First-principles data

Lu4Zr3TiO14 (R-3m, rhombohedral) by MACE-MPA-0 (machine-learned potential) (remark: doubtful: the cell and its end members may not have kept one structure) => energy of mixing from Lu2Ti2O7 and Lu2Zr2O7 in the Fd-3m structure -0.042 meV/atom
Lu4ZrTi3O14 (R-3m, rhombohedral) by MACE-MPA-0 (machine-learned potential) (remark: doubtful: the cell and its end members may not have kept one structure) => energy of mixing from Lu2Ti2O7 and Lu2Zr2O7 in the Fd-3m structure -1.944 meV/atom
Lu2ZrTiO7 (Imma, orthorhombic) by DFT (LDA) (remark: doubtful: it includes the strain energy of another functional's geometry) => energy of mixing from Lu2Ti2O7 and Lu2Zr2O7 in the Fd-3m structure 2.218 meV/atom